Si: the Si(001) surface with 1 Ge, 4 O and 1 H added, and 1 Si removed, structure 9bde16 by PBEsol => E − E_initial -1.15 eV
InPO4 [I4_1/amd] by GGA-PBEsol => density ρ 5.24 g/cc; vs measured: InPO4 (Cmcm): density = 4.9 g/cm³